manganese dibromide (MnBr$_{2}$) (space group #12) (pressurized to 3 GPa) was studied in rev-vdW-DF2, where its total magnetic moment per atom equals 0.0 Bohr magnetons per atom.
In the lab, Mg3Sb2 (P-3m1) shows a formation enthalpy of -68 kcal/mol. trimagnesium diantimonide (Mg$_{3}$Sb$_{2}$) (space group #224) was studied in PET-OMAD-S (machine-learned potential), where its formation energy per atom equals -0.3 eV per atom.
Within r2SCAN, HfSi$_{4}$Ti$_{2}$Zr (space group #47) (pressurized to 20 GPa) is found to have a density of electronic states g(E) within roughly 0.2 eV on either side of the Fermi level of 0.476 states/eV per atom.
NbS$_{2}$Se$_{8}$Sn$_{4}$ (space group #164) (pressurized to 6 GPa) was studied in rev-vdW-DF2, where its density of electronic states g(E) within roughly 0.4 eV on either side of the Fermi level equals 0.208 states/eV per atom.
L12 TiZn$_{3}$ (space group #221) (uniaxial strain ε = +1% along [110]) was studied in PBEsol, where its density ρ equals 7.065 g/cc, its average distance from each atom to its closest neighbor equals 2.717 Å, its shortest bond length from Zn to its first coordination sphere equals 2.717 Å, its maximum first-shell bond length around zinc equals 2.753 Å and its mean transverse normal strain equals -0.403 %.
Al$_{2}$Sr (space group #227) (lattice parameters set to BaAl$_{2}$ values) was studied in PET-OMat-S (machine-learned potential), where its bulk modulus equals 31 GPa.
Al$_{2}$CoCu (space group #123) was studied in PET-OMat-S (machine-learned potential), where its lowest zone-center optical phonon frequency (negative if imaginary) equals 148.6 cm-1.
Within PBE0@PBE, zinc silicon nitride (ZnSiN$_{2}$) (space group #156) (+1.2% isotropic strain within the (0001) plane) is found to have a computed min. direct gap of 2.822 eV.